{"formula": "BaCuF₅", "sg": "Immm", "xc": "r²SCAN", "lattice vibrational free energy at 50 K [meV atom⁻¹]": 47, "lattice vibrational free energy at 100 K [meV atom⁻¹]": 44, "lattice vibrational free energy at 200 K [meV atom⁻¹]": 28, "lattice vibrational free energy at 298 K [meV atom⁻¹]": 3, "lattice vibrational free energy at 600 K [meV atom⁻¹]": -112, "lattice vibrational free energy at 1000 K [meV atom⁻¹]": -323}